Computed values

compound; space group; case; method; remark; zinc-67 hyperfine interaction along the principal axis of weakest coupling [MHz]; ⁶⁷Zn HFC tensor eigenvalue of intermediate magnitude [MHz]; ⁶⁷Zn HFC tensor eigenvalue of greatest magnitude [MHz]
wurtzite zinc oxide; P6_3mc; oxygen-site nitrogen next to zinc-site silver, charge 0, spin 1, about C1 symmetry, nucleus: Zn with 3 O at 1.95 Å and 1 N at 2.08 Å, 2.08 Å from the atom with the most spin; HSE06; "the ground state is unsure; the isotropic part lacks core polarization"; 0.08; -12.0; -13.8